At the r2SCAN meta-GGA level, ScPtAl4Ge2 (R-3m, rhombohedral) shows a mean Bader charge (Sc) of 1.59 e, a mean Bader charge (Pt) of -4.53 e, a mean Bader charge (Al) of 1.92 e and a mean Bader charge (Ge) of -2.36 e.
At the r2SCAN meta-GGA level, Sc2Ir4AlSi3 (P-4m2, tetragonal) shows a mean Bader charge (Sc) of 1.71 e, a mean Bader charge (Ir) of -2.32 e, a mean Bader charge (Al) of 2.09 e and a mean Bader charge (Si) of 1.25 e.
According to r2SCAN+rVV10, Ba4Bi2S (I4/mmm, tetragonal) has a mean Bader charge (Ba) of 1.32 e, a mean Bader charge (Bi) of -1.91 e and a mean Bader charge (S) of -1.47 e.
At the r2SCAN meta-GGA level, RuRh2Al8 (Immm) shows a mean Bader charge (Ru) of -3.46 e, a mean Bader charge (Rh) of -4.31 e and a mean Bader charge (Al) of 1.51 e.
At the r2SCAN meta-GGA level, TiFeAs (Pnma, orthorhombic) shows a mean Bader charge (Ti) of 1.32 e, a mean Bader charge (Fe) of 0.11 e and a mean Bader charge (As) of -1.43 e.
At the r2SCAN+rVV10 level, Sr4SbAsI2 (P2/m, monoclinic) shows a mean Bader charge (Sr) of 1.44 e, a mean Bader charge (Sb) of -1.99 e, a mean Bader charge (As) of -2.04 e and a mean Bader charge (I) of -0.87 e.
At the r2SCAN meta-GGA level, TlBS3 (P21/c, monoclinic) shows a mean Bader charge (Tl) of 0.68 e, a mean Bader charge (B) of 1.63 e and a mean Bader charge (S) of -0.77 e.
According to r2SCAN+rVV10, Rb2CdThSe4 (P2/m, monoclinic) has a mean Bader charge (Rb) of 0.79 e, a mean Bader charge (Cd) of 0.90 e, a mean Bader charge (Th) of 2.26 e and a mean Bader charge (Se) of -1.18 e.
At the r2SCAN meta-GGA level, KRhAs2O7 (P-1, triclinic) shows a mean Bader charge (K) of 0.89 e, a mean Bader charge (Rh) of 1.54 e, a mean Bader charge (As) of 2.77 e and a mean Bader charge (O) of -1.14 e.
According to r2SCAN meta-GGA, Na3Eu(PO4)2 (C2/m, monoclinic) has a mean Bader charge (Na) of 0.89 e, a mean Bader charge (Eu) of 2.19 e, a mean Bader charge (P) of 3.87 e and a mean Bader charge (O) of -1.58 e.
At the r2SCAN+U+rVV10 level, NaFe2Br6 (C2, monoclinic) shows a mean Bader charge (Na) of 0.87 e, a mean Bader charge (Fe) of 1.31 e and a mean Bader charge (Br) of -0.58 e.
At the r2SCAN+rVV10 level, C18H28CoN14O2S2 (P-1, triclinic) shows a mean Bader charge (Co) of 1.40 e, a mean Bader charge (C) of 0.61 e, a mean Bader charge (O) of -1.23 e, a mean Bader charge (N) of -1.04 e, a mean Bader charge (H) of 0.16 e and a mean Bader charge (S) of 0.13 e.
At the r2SCAN meta-GGA level, HfRh2Cu (Fm-3m, cubic) shows a mean Bader charge (Hf) of 1.74 e, a mean Bader charge (Rh) of -0.88 e and a mean Bader charge (Cu) of 0.02 e.
According to r2SCAN+U+rVV10, K2BaMnBr6 (P21/c) has a mean Bader charge (K) of 0.85 e, a mean Bader charge (Ba) of 1.55 e, a mean Bader charge (Mn) of 1.38 e and a mean Bader charge (Br) of -0.77 e.
At the r2SCAN meta-GGA level, BaMgPd2 (Pmmn) shows a mean Bader charge (Ba) of 1.23 e, a mean Bader charge (Mg) of 1.43 e and a mean Bader charge (Pd) of -1.33 e.
At the r2SCAN meta-GGA level, Ruddlesden-Popper dibarium stannate (I4/mmm, tetragonal) shows a mean Bader charge (Ba) of 1.55 e, a mean Bader charge (Sn) of 2.52 e and a mean Bader charge (O) of -1.41 e.
At the r2SCAN meta-GGA level, YPdZnIn (F-43m, cubic) shows a mean Bader charge (Y) of 1.61 e, a mean Bader charge (Pd) of -1.16 e, a mean Bader charge (Zn) of -0.41 e and a mean Bader charge (In) of -0.04 e.
According to r2SCAN meta-GGA, Hf4TiIn (C2/m, monoclinic) has a mean Bader charge (Hf) of 0.15 e, a mean Bader charge (Ti) of 0.54 e and a mean Bader charge (In) of -1.16 e.
At the r2SCAN meta-GGA level, SrZn4 (I4/mmm, tetragonal) shows a mean Bader charge (Sr) of 1.38 e and a mean Bader charge (Zn) of -0.34 e.
According to r2SCAN+rVV10, LaAuSb2 (I4/mmm) has a mean Bader charge (La) of 1.52 e, a mean Bader charge (Au) of -0.57 e and a mean Bader charge (Sb) of -0.48 e.
At the r2SCAN+U level, FePd2F8 (C2/m, monoclinic) shows a mean Bader charge (Fe) of 2.16 e, a mean Bader charge (Pd) of 1.44 e and a mean Bader charge (F) of -0.63 e.
According to r2SCAN meta-GGA, NaLiCd2Cl6 (R3) has a mean Bader charge (Na) of 0.88 e, a mean Bader charge (Li) of 0.92 e, a mean Bader charge (Cd) of 1.24 e and a mean Bader charge (Cl) of -0.71 e.
According to r2SCAN+rVV10, 2H-NbSe2 (P63/mmc) has a mean Bader charge (Nb) of 1.53 e and a mean Bader charge (Se) of -0.76 e.
According to r2SCAN meta-GGA, Y2NiPdGa4 (Amm2, orthorhombic) has a mean Bader charge (Y) of 1.66 e, a mean Bader charge (Ni) of -0.80 e, a mean Bader charge (Pd) of -1.23 e and a mean Bader charge (Ga) of -0.32 e.
At the r2SCAN+rVV10 level, Rb3Au3Bi2 (R-3m, rhombohedral) shows a mean Bader charge (Rb) of 0.75 e, a mean Bader charge (Au) of -0.51 e and a mean Bader charge (Bi) of -0.37 e.
At the r2SCAN meta-GGA level, MgTi2CoIr2Al2 (P-4m2, tetragonal) shows a mean Bader charge (Mg) of 1.56 e, a mean Bader charge (Ti) of 1.39 e, a mean Bader charge (Co) of -0.54 e, a mean Bader charge (Ir) of -3.59 e and a mean Bader charge (Al) of 1.69 e.
At the r2SCAN+rVV10 level, LaYSe3 (Pnma, orthorhombic) shows a mean Bader charge (La) of 1.83 e, a mean Bader charge (Y) of 1.97 e and a mean Bader charge (Se) of -1.27 e.
At the r2SCAN meta-GGA level, Hf3Pd12Ag (P4/mmm) shows a mean Bader charge (Hf) of 1.85 e, a mean Bader charge (Pd) of -0.47 e and a mean Bader charge (Ag) of 0.11 e.
According to r2SCAN+rVV10, Ag2Te2Se (P-1, triclinic) has a mean Bader charge (Ag) of 0.16 e, a mean Bader charge (Te) of 0.00 e and a mean Bader charge (Se) of -0.33 e.
According to r2SCAN+rVV10, Fr2NaLuI6 (Fm-3m) has a mean Bader charge (Fr) of 0.86 e, a mean Bader charge (Na) of 0.86 e, a mean Bader charge (Lu) of 1.93 e and a mean Bader charge (I) of -0.75 e.
According to r2SCAN meta-GGA, Ti5Si2Bi (I4/mcm, tetragonal) has a mean Bader charge (Ti) of 1.06 e, a mean Bader charge (Si) of -1.80 e and a mean Bader charge (Bi) of -1.70 e.
At the r2SCAN meta-GGA level, BaSrZrNbO6 (F-43m, cubic) shows a mean Bader charge (Ba) of 1.56 e, a mean Bader charge (Sr) of 1.64 e, a mean Bader charge (Zr) of 2.51 e, a mean Bader charge (Nb) of 2.61 e and a mean Bader charge (O) of -1.39 e.